{"formula": "the reaction CH3CH(CH3)OH* → CH3CH(CH3)O* + H* on Mo(110) precovered with 2.3 (Cp) per nm²", "case": "1.75 nm² cell", "xc": "harmonic transition-state theory on r2SCAN+rVV10//rev-vdW-DF2", "remark": "the same calculation in rev-vdW-DF2 missed its lab check on clean surfaces' barriers; any barrier to entering the layer is left out; may be too fast, as any rise to the separated fragments isn't counted", "base-10 logarithm of the reaction probability per incident gas molecule at 300 °C, if not blocked by the layer": 0.0}